First-principles data

Q: What does DFT-PBE give for YCoGa₅ (P4/mmm, no. 123) ((001) biaxial strain, ε = +3%)?
A: The density of states within about 0.2 eV of the Fermi level is 0.334 states/eV per atom, the energy relative to the unstrained cell is 15.05 meV/atom and the mean in-plane stress, positive in tension is 4.525 GPa.

Task: estimate the PBE0 result for LaTaO4 (P2/c) (+1% uniaxial strain along [001]).
Answer: computed band gap 6.3 eV

Task: estimate the DFT-PBEsol result for Ba₃HfZr₂O₉ (Cmmm, no. 65) (remark: doubtful).
Answer: lattice constant b 17.73 Å

Q: What does DFT (r2SCAN) give for Cd₈S₄Se₃Te (P3m1, no. 156) (remark: doubtful: the gap is so narrow that the bands may be inverted)?
A: The electron effective mass is 0.11 electron masses.

Task: estimate the DFT (r2SCAN) result for RuPtNi2Si4 (Pm).
Answer: volume 13 Å³ per atom

Q: What does rVV10 give for SnZnO₂ (P4mm, no. 99) (pressure: 3 GPa)?
A: The computed band gap is 1.1 eV.

Task: estimate the rigid-ion Morse (force field) result for ilmenite-type ZnGeO3 (R-3).
Answer: elastic constant C44 56.96 GPa

Task: estimate the DFT-PBE result for molybdenum(IV) oxide (I4/m, no. 87).
Answer: density of states within about 0.4 eV of the Fermi level 0.439 states/eV per atom, spin polarisation near the Fermi level 68.98 %, largest spin moment on one atom 1.797 μB and energy relative to the rutile structure 96.39 meV/atom